formula & space group & system & method & remark & result \\
\hline
a bilayer of ZrSSe (S-Zr-Se from the bottom) on SnSe2 in AbC AbC stacking & - & sites lettered from the bottom, anions in capitals, strained to a common lattice & HSE06-D3(BJ) on r2SCAN+rVV10 geometries & not checked against measurements & out-of-plane potential difference (top minus bottom, in vacuum) -49.2 mV \\
aminated monoclinic HfO$_{2}$(001) bearing 3.8 μ-NH$_{2}$ and 3.8 μ-OH per nm² & - & band of the N-H stretch of weakly hydrogen-bonded NH bonded to two Hf and Si (one mode per cell) at the reacting site after the step N-H* + SiMe3(NMe2) → N-SiMe3* + HNMe2, 1.1 nm² surface cell & r2SCAN+rVV10 & such values missed their lab check in r2SCAN+rVV10; the product may have lower forms & vibrational frequency in the harmonic approximation 3393 cm-1; harmonic vibrational frequency upon H-to-D isotopic substitution 2475 cm-1 \\
HfZrO4 & Pc & F on O's site next to interstitial H, on the O site with 1 Hf + 2 Zr neighbours at a mean 2.11 Å, net spin 1 μB at charge -1 and 0 μB at charge -2 & HSE06 & one charge is never the lowest (negative U); one vibration describes it poorly; such values missed their lab check & HR factor, q = -1, starting at the q = -2 geometry 38; effective vibrational quantum ħΩ at charge -1 along the generalized coordinate Q between charge states -1 and -2 29 meV; effective vibrational quantum ħΩ at charge -2 along the generalized coordinate Q between charge states -1 and -2 28 meV \\
ZB InAs & - & substitutional La impurity at the In site, with 1 × 10²⁰ cm⁻³ of charge-neutral defects & r2SCAN + T-matrix and Boltzmann transport & this method missed its lab check; the host's gap nearly or wholly closes in this functional & 200 K lattice thermal conductivity 13.8 W m-1 K-1; 400 K lattice thermal conductivity 7.89 W m-1 K-1; 600 K lattice thermal conductivity 5.53 W m-1 K-1 \\
hydroxyl-covered wurtzite-type ZnO(0001) bearing 5.6 bridge-bonded OH groups per square nanometer & - & surface O atom (bonded to 2 Zn, and to Sn of the adsorbate; 0.2 Å above the adsorbate-free surface's top heavy atom) beside the adsorbed product of the step O-H* + Sn(iPr)(NMe2)3 → O-Sn(iPr)(NMe2)2* + HNMe2, adsorbed at a surface density of 0.92 × 10¹⁴ per cm² & PBEsol ΔSCF on r2SCAN+rVV10 geometries & its lab check passed, but had no case like this; the slab has an unscreened polarization field; the slab's own field lowers the top's lines by roughly 0.2 eV against the substrate's; the product may have lower forms & binding energy E$_{b}$ of the oxygen 1s level with respect to the vacuum level of the surface without adsorbates (calibrated to one measured line) 532.51 eV; O 1s binding energy shift relative to the substrate peak -1.02 eV \\
tetragonal P1 Ta1 & I4$_{1}$md & freestanding (001) thin film (t = 0.57 nm), asymmetric slab of 4 atomic layers, ordered Cl adlayer (9 atoms/nm²) on the Ta-terminated top surface, 300 K, transport along the lower-conductivity in-plane <100> direction & PBEsol on rescaled r2SCAN geometries & not checked against measurements & conductance per unit width in the ballistic limit 3.01 G₀/nm; ballistic conductance per unit area 0.412 ×10¹⁵ S/m²; ballistic G/A as a fraction of the bulk value 8.09; conductivity normalised by its bulk value at the same constant τ 4.42 \\
beta-Ga$_{2}$O$_{3}$ & C2/m & substitutional Ti impurity at the Ga site neighboring a substitutional N impurity at the O site, charge 0, at a 3-fold site of O and a 6-fold site of Ga, Cs symmetry, atom: the defect's N, with 1 Ti and 2 Ga as neighbours & r2SCAN & - & maximum eigenvalue of the atom's 3×3 on-site Hessian block (all other atoms frozen) 37.2 eV/Å²; self-force constant along the middle principal axis with the rest of the lattice frozen 26.6 eV/Å²; on-site force constant along the softest direction (all other atoms fixed) 6.26 eV/Å² \\
vapor-phase conversion of CrO$_{2}$Cl$_{2}$ and SiH(CH$_{3}$)$_{3}$ into CrH(O)$_{2}$Cl and SiCl(CH$_{3}$)$_{3}$ by exchange of ligands & - & - & transition-state theory with Eckart tunneling on ωB97M-V//ωB97X-D3(BJ) & not checked against measurements & log10 of the per-collision reaction probability at 100 °C in the high-pressure limit -15.1; log10 of the per-collision reaction probability at 200 °C in the high-pressure limit -13.1; log10 of the per-collision reaction probability at 300 °C in the high-pressure limit -11.8; log10 of the per-collision reaction probability at 400 °C in the high-pressure limit -10.9 \\